DFT results

r2SCAN+rVV10 predicts that a surface O atom (bonded to 3 Zn, and to In of the adsorbate; 0.1 Å below the adsorbate-free surface's top heavy atom) beside the adsorbed product of the step O-H* + In(acac)3 → O-In(acac)2* + Hacac on hydroxylated wurtzite ZnO(0001) (5.6 bridging OH/nm²) (coverage 0.92 × 10¹⁴ cm⁻²) (remark: the slab has an unscreened polarization field; the product may have lower forms) has a shortest bond length O-Zn of 2.03 Å, a longest bond length O-Zn of 2.16 Å and a bond length O-In (to the adsorbate) of 2.05 Å. RPBE//rev-vdW-DF2 gives HCOOH(ads) → COOH(ads) + H(ads) on Mo(321) at a (CH₃)₃CN precoverage of 3.0 nm⁻² (surface cell area 1.67 nm²) (remark: not checked against measurements; the layer rearranges into a lower form than its reference; the layer has a lower arrangement that the search missed; the search may have missed a lower arrangement of the layer) a reaction energy (each species adsorbed separately) of -0.85 eV. DFT (r2SCAN) gives a Ga atom (bonded to 4 O; 3.25 Å from the defect) at an O vacancy holding two H (charge 0; as two H on metals; the missing O was bonded to 2 Ga and 1 Zn; nearest metals Ga at 1.7 Å, Zn at 2.6 Å, Ga at 2.6 Å, Ga at 3.1 Å and Ga at 3.1 Å) in amorphous In-Ga-Zn oxide (In:Ga:Zn = 1:2:1) (remark: such values missed their lab check; a learned potential made the glass; includes a lasting rearrangement of the glass) a quadrupole coupling C_Q of ⁷¹Ga of 10.8 MHz and a field-gradient asymmetry η of 0.71. RPBE on r2SCAN geometries gives a Cd substitutional on Ir in orthorhombic IrSi (iridium monosilicide) (space group #62) (remark: not checked against measurements) a solution energy (against bulk Cd and bulk Ir) of 1.80 eV.